{"compound": "cubic Zr6AgZn", "space_group": "Pm-3, no. 200", "method": "PET-OMat-S (machine-learned potential)", "bulk modulus [GPa]": 95}
{"compound": "Bi4Te2S", "space_group": "R-3m", "method": "HSE06+D3(BJ)", "volume [Å3/atom]": 30.4}
{"compound": "tetragonal Fe3N2", "space_group": "I4/mmm, no. 139", "system": "ferromagnetic order", "method": "HSE06", "theoretical energy gap [eV]": 0.00}
{"compound": "cubic CoTa", "space_group": "Pm-3m, no. 221", "method": "PBEsol", "remark": "not the ground state", "near-Fermi-level density of states (DOS, window half-width ≈ 0.2 eV) [states/eV per atom]": 1.231, "mean Fermi velocity ⟨vF⟩ [10⁵ m/s]": 2.527, "spin polarization near the Fermi level [%]": -8.20, "maximum site-projected spin moment [Bohr magnetons]": 1.298}